Calculated properties

## silver nickel fluoride (AgNiF₆) (space group #2)
r2SCAN+U results
ρ_calc: 4.81 g/cm³
formation energy ΔEcp relative to the most competing phases: 33 meV atom⁻¹

## palladium tantalum sulfide (PdTa₂S₆) (space group #12)
r²SCAN results
ρ_calc: 5.92 g/cm³
formation energy ΔEcp relative to the most competing phases: -29 meV atom⁻¹
cohesion energy: 5.17 eV per atom
density of states at the Fermi level: 0.06 per eV per atom

## rubidium palladium chloride (Rb₂PdCl₄) (space group #123)
r2SCAN+rVV10 results
ρ_calc: 3.18 g/cm³
formation energy ΔEcp relative to the most competing phases: -15 meV atom⁻¹
cohesion energy: 3.29 eV per atom

## cesium molybdenum fluoride (Cs₃Mo₂F₉) (space group #194)
r2SCAN+U results
ρ_calc: 4.36 g/cm³
formation energy ΔEcp relative to the most competing phases: 42 meV atom⁻¹